Computed values

Task: estimate the r2SCAN on r2SCAN+rVV10 geometries result for a surface O atom (bonded to 3 Hf, and to Nb of the adsorbate; 0.4 Å below the adsorbate-free surface's top heavy atom) beside reacted NbCl5 (split into Cl4Nb (on Hf and O) and Cl (on Hf)) on clean m-HfO2(-111) (surface concentration Γ = 0.76 nm⁻²) (remark: other products may be lower).
Answer: ground-state QTAIM charge of O -1.27 e and O Bader charge (core-hole state, incl. hole charge) -0.81 e